[PBEsol+U] Ba₂SnZrO₆ (P4/mmm): V/N = 14 Å3/atom
[r2SCAN] Pt4GeHf (P-6m2): V/N = 16 Å3/atom
[PET-OMat-S (machine-learned potential)] CoPt₂Si₆ (I4/mmm): V/N = 15 Å3/atom
[HSE06@PBE] Cd₂HgS₂Se (P3m1): calculated bandgap = 0.9 eV